Computed values

| compound | space group | system | functional | remark | result |
|---|---|---|---|---|---|
| a free-standing (100) film of 6 cation layers cut from antipolar orthorhombic (Pbca) HfO2 | - | indexed on a 10.0 × 5.2 × 5.0 Å cell, with 1 HF taken up on each face per 26 Å² cell | LDA on r2SCAN+rVV10 geometries | not checked against measurements | surface energy γ (mean of both faces, relative to the crystal and free HF at 0 K) 0.56 J/m2; relative energy (references: bulk monoclinic P21/c and free HF, 0 K) 181.1 meV per cation; energy of the uncleaved crystal above the bulk monoclinic phase (space group P21/c) 28.9 meV per cation; [E(slab + n HF) − E(bare slab) − n E(HF)]/n -2.645 eV |
| oxygen vacancy (V_O) close to the interface between amorphous HfO2 and amorphous InGaZnO4 | - | 2.0 Å into the amorphous InGaZnO4 from interface 2, total charge +1, reaction: H in the O vacancy → the vacancy + H on a nearby anion | r2SCAN + harmonic transition-state theory | one path at one site in one model; only H's modes are counted; no tunnelling; not checked against measurements | kinetic isotope effect on the reverse rate constant, kH/kD, at 125 °C 5.4; kinetic isotope effect on the reverse rate constant, kH/kD, at 400 °C 2.7 |
| CTa | Fm-3m, #225 | vacancy-assisted Ni migration, on the C sublattice, in a pair with one C vacancy | RPBE on r2SCAN geometries | the same calculation in r2SCAN missed its lab check | Ea for diffusion at constant cv 2.46 eV |
| β-ZrF4 (100) surface | - | reaction Zr(NMe2)2* + 2 F* → Zr vacancy + ZrF2(NMe2)2(g) at a top Zr atom (originally bonded to 6 F), in-plane supercell area: 1.54 nm2 | r2SCAN+rVV10 | not checked against measurements; a state may be metastable | desorption energy of the volatile etch product 4.05 eV |
| bare (110) face of RuAl | - | surface Ru atom (bonded to H, 6 Al and 4 Ru; level with the adsorbate-free surface's top heavy atom; one of 2 alike) beside reacted AsH3 (split into AsH (on Al and Ru) and 2 × H (on Ru)), surface coverage 1.00 nm⁻² | r2SCAN+rVV10 | other products may be lower | ruthenium–hydrogen bond length 1.83 angstrom; min. Ru-Al bond distance 2.55 angstrom; longest Ru–Al bond length 2.62 angstrom; length of the shortest ruthenium–ruthenium bond 2.96 angstrom; longest Ru–Ru bond length 3.01 angstrom |
| CaSi | Cmcm, #63 | Ca_Si-V_Si pair | r2SCAN + transition-state theory with r2SCAN vibrations | this method missed its lab check on diffusion in compounds; a lower path may exist; uses lower magnetic states in which it wasn't relaxed | lg D of the migrating defect in the [010] direction (b axis), D in cm² s⁻¹, 300 °C -24.9 |
| rhombohedral FOY | - | Ga_Y defect | G₀W₀@r2SCAN + r2SCAN relaxation energies | the host's gap may be too narrow; the carriers probably lie mostly on the host's atoms; not converged with the cell's size; not checked against measurements | transition level (0/−2) above Ev 5.56 eV |
| gaseous Cu(CO)⁺ | - | singlet, cation of: carbonylcopper | ωB97X-D3(BJ) | - | net atomic charge of copper in the Hirshfeld scheme 0.78 e; charge on the carbonyl ligand from Hirshfeld population analysis 0.22 e |
| reaction Al(iPr-amd)I* → AlI* + iPr-amd* on Al-terminated θ-CuAl2(001) | - | iPr-amd: N,N'-diisopropylacetamidinate | RPBE//rev-vdW-DF2 | this method puts whole depositions too far uphill | surface reaction energy ΔE, each adsorbate in its own cell -0.38 eV |
| graphite(0001) | - | one impact of a neutral 5 eV Ar atom, incident at 60° from the normal, on a line that passes 1.74 Å from C at the top and 1.03 Å from C at the top, slab at 0 K, depths below the host's highest atom, negative above it | r2SCAN molecular dynamics | one trajectory, not a mean | projectile depth after 88.4 fs -2.37 angstrom; projectile depth after 119.6 fs -2.80 angstrom; projectile depth after 135.2 fs -3.06 angstrom; projectile depth after 150.7 fs -3.32 angstrom; projectile depth after 181.9 fs -3.84 angstrom |
| clean Al(111) | - | W atom (in F5W; bonded to 5 F, and to 2 Al of the surface) of reacted WF6 (split into F5W (on Al) and F (on Al)), surface coverage 0.91 nm⁻² | r2SCAN on r2SCAN+rVV10 geometries | other products may be lower | Q_Bader of W (ground state) 1.47 e; final-state Bader charge of W, including the core-hole charge 1.18 e; ΔN_Bader of the adsorbate (core-hole state minus ground state, overestimates charge transfer) 1.17 |
| gas-phase reaction Zr(NMe2)4 + HF → ZrF(NMe2)3 + HNMe2 | - | - | r2SCAN-D4//PBE0-D3(BJ) | not checked against measurements | molar enthalpy of reaction, Δ_rH_m, at 298 K -124.7 kJ/mol |
| the aqueous cleavage of the Si-Si bond of Si(OH)2F-SiH3 (a cluster model of silicon) by F⁻ | - | 3 further explicit waters, etchant at 1 mol/L, associative path | PBE0-D3(BJ)/SMD//B3LYP-D4 | this method missed its lab check | ΔGRC relative to isolated reactants (T = 25 °C) 9.3 kJ/mol; activation free energy from the separated reactants to the first transition state (Si–F bond formation) at 25 °C 24.1 kJ/mol; Gibbs energy change from the separated reactants to the first intermediate (adduct) at 25 °C 4.0 kJ/mol; G_rel of the second TS (Si–Si bond rupture, 25 °C, zero at the isolated reactants) 54.3 kJ/mol; free energy of intermediate 2, with the bond cleaved and a new group on the centre, relative to the isolated reactants at 25 °C 24.7 kJ/mol; Gibbs free energy of the product complex relative to the separated reactants at 25 °C -88.6 kJ/mol |
| clean Si(001)-(2×1) surface | - | band of the bend of GeH bonded to three Si (2 modes per cell) at the reacting site after the step SiH2Cl2(g) → SiHCl2* + H* (at neighbouring atoms of two dimers in one row (bare Ge and bare Ge)), slab model with a cell area of 2.4 nm² | rev-vdW-DF2 | the product may have lower forms | intensity-weighted band center in the harmonic approximation 546 cm^-1 |
| clean W(110) | - | bis(tert-butylimido)bis(dimethylamido)molybdenum adsorbed on a full inhibitor layer of aniline (bound by aniline → C6H6N* + ½ H2; 2.0 per nm²), 1.48 nm² periodic slab model | transition-state theory on optB88-vdW//r2SCAN+rVV10 | not checked against measurements; with estimated vibrations | Arrhenius desorption activation energy of the intact molecule at 250 °C 1.16 eV; log10 of the molecular desorption rate constant in s⁻¹ at 150 °C 5.8; log10 of the molecular desorption rate constant in s⁻¹ at 250 °C 8.5; log10 of the molecular desorption rate constant in s⁻¹ at 350 °C 10.3 |
| orthorhombic GeSe | - | As_Ge defect, chemical potentials referenced to the elemental phases | rev-vdW-DF2 with HSE06 band edges | not checked against measurements | formation energy with the Fermi level at midgap 0.81 eV; thermodynamically stable charge state at EF = E_VBM + Eg/2 1 e |
| gaseous BHBr2⁻ | - | doublet, anion of: dibromoborane | ωB97X-D3(BJ) | - | net atomic charge of boron in the Hirshfeld scheme -0.23 e; net atomic charge of hydrogen in the Hirshfeld scheme -0.12 e; Hirshfeld (stockholder) charge of each Br atom -0.33 e; Hirshfeld spin density on B 0.71; Hirshfeld spin density on H 0.06; Hirshfeld spin population on each Br atom 0.12 |
| normal-density amorphous SiO2 generated by bond switching | - | one CH4 molecule | transition-state theory on PBE0-D3(BJ) on r2SCAN+rVV10 geometries | not checked against measurements; the glass is a bond-switching model; uncertain by an order of magnitude or more; a real film may be far more permeable | base-10 logarithm of the dilute-gas permeability P in mol/(m s Pa) at 25 °C, median across 5 cells -40.2; base-10 logarithm of the dilute-gas permeability P in mol/(m s Pa) at 200 °C, median across 5 cells -31.1; base-10 logarithm of the dilute-gas permeability P in mol/(m s Pa) at 400 °C, median across 5 cells -26.3; base-10 logarithm of the dilute-gas permeability P in mol/(m s Pa) at 900 °C, median across 5 cells -21.5 |
| interstitial H near the interface of HfO2/SiO2 on Si0.5Ge0.5(001) strained to Si | - | 6.7 Å into the Si0.5Ge0.5 from interface 1, the upper (001) face of Si0.5Ge0.5 against SiO2, bonded to 1 Ge + 1 Si at charge +1, bonded to 1 Si at charge -1 | DFT-HSE06 | one site in one model; includes a wider rearrangement of the stack; its depth differs with its charge; this method missed its lab check | effective correlation energy U (negative for negative-U behavior), charge state 0 -0.58 eV |
| C dangling bond back-bonded to three Si atoms near the Al2O3/4H-SiC(0001) interface | - | 1.0 Å into the 4H-SiC from interface 2, the C face, (000-1), of 4H-SiC against Al2O3, total charge 0, reaction: C-H → bare C + H in a nearby bond | DFT-r2SCAN | one path at one site in one model; the same calculation in HSE06 missed its lab check | Ea (forward) 3.01 eV |
| La-doped m-ZrO2 (P21/c, 12.5% cation substitution, charge-compensating vacancies at 3.12% of O sites, dopants sequentially filling neighboring cation planes normal to the polar-phase b axis) | - | unstrained Zr28La4O62 supercell | r2SCAN+rVV10 | - | mean BEC of La 4.30 e; mean BEC of Zr 5.26 e; mean BEC of O -2.65 e |
| gas-phase dissociative electron attachment e⁻ + PdCp(NH2) → PdCp⁻ (rearranged) + NH2 | - | - | B2GP-PLYP-D3(BJ)//ωB97X-D3(BJ) | not checked against measurements | thermodynamic threshold (T = 0 K) 0.93 eV |
| Ti(NH3)Cp2 adsorbed on N/Ti-terminated TiN(100) | - | - | rev-vdW-DF2 | - | q_Bader(ads) 0.04 e; ΔΦ upon adsorption (1 adsorbate per 1.34 nm²) -0.23 eV; highest harmonic wavenumber of the adsorbate 3435 cm^-1 |
| pristine C54 TiSi2(001) | - | Cl atom (in Cl4Ta; bonded to Ta, and to Ti of the surface; Cl-Ta 2.53 Å, Cl-surface Ti 2.90 Å) of reacted TaCl5 (split into Cl4Ta (on Si and Ti) and Cl (on Ti)), surface coverage 0.64 nm⁻² | r2SCAN+rVV10 | the thin slab distorts; the surface is metastable, as it has a lower form; other products may be lower | vertical offset Δz from the highest non-H atom of the pre-adsorption surface 2.5 angstrom |